DFT results

Sn_2 cluster supported on a MoTe2 monolayer, lowest total energy among the structures sampled, no cluster-surface reaction; DFT (PBEsol) (remark: the same calculation in r2SCAN+rVV10 missed its lab check); binding energy per atom relative to isolated adatoms (positive = bound): 0.90 eV; detachment energy of one atom to an isolated adatom: 1.79 eV
the reaction IrO(chd)* → IrO* + chd* on Ir(100), chd: 1,3-cyclohexadiene; optB88-vdW//rev-vdW-DF2 (remark: this method puts whole depositions too far uphill); energy of reaction with all species adsorbed separately: -1.16 eV
reaction Rh(cod)(Cp)* → Rh(cyclo[CCHCHCHCH])(cod)* + H* on Rh(211) precovered with 7.9 NH per nm², 1.78 nm² cell, cod: 1,5-cyclooctadiene; rev-vdW-DF2; transition-state C–H bond length for the bond being broken: 1.52 Å; magnitude of the TS imaginary frequency with the slab atoms held fixed: 810 cm^-1; total net Bader charge of the adsorbed species in the TS geometry: -0.15 e; zero-point energy correction to the forward activation energy: -0.15 eV
the aqueous oxidation of the Ge-Si bond of GeH(SiH3)(OH)-SiH3 (a cluster model of SiGe) by HO2⁻, 3 further explicit waters, etchant at 1 mol/L, multistep oxidation; ωB97M-V/C-PCM//B3LYP-D4 (remark: this method missed its lab check; ωB97M-V's barriers for Ge and SiGe are far above those from measured etch rates); Gibbs free energy of activation ΔG‡ at 25 °C for the greatest climb from the reactants or any previously reached minimum (whether or not on the path): 39.2 kJ/mol; log10(k_Eyring/s⁻¹) per bond at 25 °C with 1 mol/L etchant: 5.9
hydroxylated hexagonal La2O3(0001) surface with 10.0 OH/nm², reaction OH* + NH3 → NH2* + H2O (surface group's replacement), surface supercell of 1.20 nm²; HSE06-D3(BJ)//r2SCAN+rVV10 (remark: not checked against measurements; the product isn't quite the equation's); energy of the separated products relative to the separated reactants: 1.54 eV; E(adsorbed products) − E(separated reactants), before desorption: 0.69 eV; energy of desorption of the gaseous product: 0.85 eV
MgCl2(10-14), reaction Mg* + 2 Cl* + 2 CH3SH(g) → Mg vacancy + Mg(SCH3)2(g) + 2 HCl(g) at a top Mg atom (originally bonded to 5 Cl), 1.56 nm² cell; RPBE//r2SCAN+rVV10 (remark: r2SCAN+rVV10 missed its lab check on which materials etch); overall reaction energy per removed atom: 3.68 eV
polar orthorhombic (Pca21) HfO2 with Y on 6.25% of the cation sites and Ta on 6.25% of the cation sites, (001) film at 0% biaxial strain, one quasi-random Hf28Y2Ta2O64 cell, uniform polarization reversal with oxygen crossing the cation planes, through Pbcm; DFT (PBEsol) (remark: the same calculation in r2SCAN+rVV10 missed its lab check; real films switch at far lower fields); intrinsic coercive field from max. dE/dP along the path, forward switching: 18.3 MV/cm; intrinsic switching field from the maximum slope of the energy path, backward: 18.3 MV/cm
the aqueous cleavage of the Si-Si bond of SiH2(SiH3)-SiH3 (a cluster model of silicon) by HF2⁻, 4 further explicit waters, etchant at 1 mol/L, an alternative to the lowest path found, direct path with no adduct; ωB97M-V/C-PCM//B3LYP-D4 (remark: this method missed its lab check); largest free energy barrier at 25 °C measured from the reactants or any preceding minimum: 105.3 kJ/mol
first transition state in the aqueous cleavage of the Si-Si bond of Si(OH)3-SiH2BH3⁻ (a cluster model of boron-doped silicon) by OH⁻, 3 further explicit waters, etchant at 1 mol/L, associative path; at this point: Si-O forms; B3LYP-D4/C-PCM (remark: continuum solvation is poor at so high a charge); internuclear distance of the scissile Si–Si bond to the leaving group: 2.343 Å; magnitude of the imaginary wavenumber: 157 cm^-1; Si···O distance for the bond being formed: 2.368 Å; entering group–reaction centre–leaving group angle: 84 deg
(2×2) adatom and rest-atom reconstruction of bare Si(111), Cl atom (bonded to Si of the surface) of reacted SiH2Cl2 (split into ClH2Si (on Si) and Cl (on Si)), 0.65 nm⁻² coverage; PBEsol ΔSCF on r2SCAN+rVV10 geometries (remark: its lab check passed, but had no case like this; the real surface's full reconstruction is left out; other products may be lower); Cl 2p3/2 core-level binding energy (CLBE, from the surface's pre-adsorption vacuum level, aligned to one measured peak): 203.75 eV
cubic Y2O3 (space group Ia-3), N_O–Ge_Y center, charge +3, spin 1/2, on the Y site with 6 O at a mean 2.28 Å, about C1 symmetry, nucleus: Y with 6 O at 2.18 to 2.42 Å, 3.3 Å from the atom with the most spin; hybrid DFT (HSE06); integrated spin magnetization in the atom's Voronoi volume: 0.005 electrons; atomic s spin population ρs (PAW sphere): 0.001 electrons; PAW-sphere p spin population of the atom: 0.005 electrons; d-projected spin magnetization within the atom's PAW sphere: 0.003 electrons; f-electron spin density integrated over the atomic PAW sphere: 0.002 electrons
amorphous 1:4:1 indium-gallium-zinc oxide, O atom (bonded to 1 In and 2 Ga at 1.82 to 2.10 Å) (the higher in coupling of 2 such), pristine, quenched model 4; LAK on r2SCAN geometries (remark: such values missed their lab check; a learned potential made the glass); ¹⁷O C_Q: 5.83 MHz
Ge(111) with a single hydrogen atom chemisorbed on each first-layer germanium atom, etch step (*Ge)SiH(OH)2 + HF(g) → *GeH + SiHF(OH)2(g) (HF breaking the last Si-Ge back bond), in-plane cell area of 1.25 nm²; transition-state theory on r2SCAN+rVV10 (remark: this method missed its lab check on barriers); log10 reaction rate (s⁻¹ per free site, from gas, 1 Torr, 25 °C): -12.5; log10 reaction rate (s⁻¹ per free site, from gas, 1 Torr, 250 °C): -6.0; log10 reaction rate (s⁻¹ per free site, from gas, 1 Torr, 600 °C): -2.5; base-10 logarithm of the first-order rate constant in s⁻¹ for reaction of the adsorbed reactant at 25 °C: -9.8; base-10 logarithm of the first-order rate constant in s⁻¹ for reaction of the adsorbed reactant at 250 °C: -0.2; base-10 logarithm of the first-order rate constant in s⁻¹ for reaction of the adsorbed reactant at 600 °C: 5.0
zinc-blende GaP (space group F-43m), N on P's site next to O on P's site, charge 0, spin 1/2, about Cs symmetry; r2SCAN on HSE06 geometries; total gallium spin population: 0.57 electrons; total nitrogen spin population: 0.08 electrons; total oxygen spin population: 0.07 electrons; total phosphorus spin population: 0.27 electrons
amorphous In-Ga oxide (In:Ga = 1:2), O atom (bonded to 3 Ga; 2.56 Å from the defect) at an O vacancy (charge +2; the missing O was bonded to 2 In and 1 Ga; nearest metals Ga at 2.0 Å, In at 2.1 Å, In at 2.5 Å, In at 3.0 Å and In at 3.2 Å); DFT (r2SCAN) (remark: not checked against measurements; a learned potential made the glass; without the cell's charged background, about 0.2 eV higher per unit of positive charge; with the core hole its sign may differ); ΔEB(O 1s, initial state) with respect to the pristine-film O average: 0.46 eV; initial-state contribution to the O 1s binding energy shift, referenced to the same atom with no defect present: 0.26 eV
α-quartz SiO2(0001) bearing 9.7 nm⁻² geminal silanols, OH-to-F exchanged at 6.3 nm⁻², one impact of a neutral 50 eV Ar atom, impacting along the normal, in-plane distances 0.42 Å from the uppermost F and 1.70 Å from H 0.1 Å below the top, at 0 K, when the force on the projectile peaks; PBEsol on r2SCAN geometries (remark: not checked against measurements; one trajectory, not a mean); potential energy with respect to the substrate at rest and the projectile at infinite separation: 17.03 eV
gaseous RhH(PH2)Cl(CO); ωB97X-D3(BJ); permanent dipole moment: 3.31 D
β-Ga2O3, Zn_Ga–Si_Ga center, global-minimum configuration found for each charge state; DD-r2SCAN (remark: not checked against measurements); (0/+1) CTL above the VBM: 1.44 eV; pressure coefficient of ε(+1/0) − EV: -11 meV/GPa; pressure coefficient of the (+1/0) transition level relative to the conduction band, as depth below the CBM: 56 meV/GPa
amorphous La2Si2O7, reaction Si-O + H2 → Si-H + H-O of one molecule with one Si-O bond, at one 1.59 Å bond picked for a low transition state, with the attacked Si bonded to 4 O, and the leaving O to 1 Si and 2 La at angles of 94° and 114° to the bond; transition-state theory on r2SCAN+rVV10 (remark: not checked against measurements; a learned potential made the glass; other bonds change too; the search is unsure in glasses with a metal; the attacked bond doesn't fully break; no tunnelling or back reaction); log10 of the reaction rate constant k in s⁻¹ at 400 °C, starting from the molecular precursor state beside the bond: 2.1; decadic logarithm of the rate in s⁻¹, normalised per bond, with the dissolved molecules in equilibrium with 1 bar of gas at 400 °C: -3.4; log10 of the reaction rate constant k in s⁻¹ at 900 °C, starting from the molecular precursor state beside the bond: 6.1; decadic logarithm of the rate in s⁻¹, normalised per bond, with the dissolved molecules in equilibrium with 1 bar of gas at 900 °C: 0.8
indium zinc oxide (amorphous, 2 In per 1 Zn), O atom (bonded to 2 In and 2 Zn at 1.93 to 2.19 Å), pristine, quenched model 5; r2SCAN with semicore states (remark: such values missed their lab check; a learned potential made the glass); ¹⁷O C_Q: -1.84 MHz
aqueous etch step in which water, assisted by H3PO4, cleaves the Si-Si bond of the Si cluster model Si(SiH3)3-SiH3, 3 added explicit waters, c(etchant) = 1 mol/L, direct no-adduct path instead of the lowest path located; r2SCAN-D4/SMD//B3LYP-D4 (remark: this method missed its lab check); largest free energy barrier at 25 °C measured from the reactants or any preceding minimum: 176.6 kJ/mol
the gas-phase ion-pair formation e⁻ + Ti(NMe2)3(SMe) → Ti(NMe2)2(SMe)⁻ + NMe2⁺ (rearranged) + e⁻; B2GP-PLYP-D3(BJ)//ωB97X-D3(BJ) (remark: not checked against measurements); 0 K thermochemical threshold energy: 9.02 eV
TiSi2(111) surface reaction SiH3Cl* → SiH2Cl* + H* (C54 structure, Si-terminated slab, 15.4 at./nm² of preadsorbed F), A = 1.36 nm²; rev-vdW-DF2 (remark: this method missed its lab check on clean surfaces' barriers; the layer has a lower arrangement that the search missed; the barrier may be too high, as the path starts above the reactants' lowest state; the surface itself rearranges; counts from the reactant's rearranged layer; the top may be too high, as its layer is in a higher form than the reactant's; may include a further rebuilding of the surface); transition-state energy referenced to the vapour-phase reactant: 1.96 eV
clean monoclinic ZrO2(-111) surface, surface Zr atom (bonded to 6 O, and to F of the adsorbate; 1.2 Å below the adsorbate-free surface's top heavy atom) beside intact adsorbed CF4, 0.75 nm⁻² coverage; r2SCAN+rVV10; shortest Zr–O bond: 2.02 Å; longest Zr–O bond: 2.24 Å; length of the Zr-F bond to the adsorbed species: 2.67 Å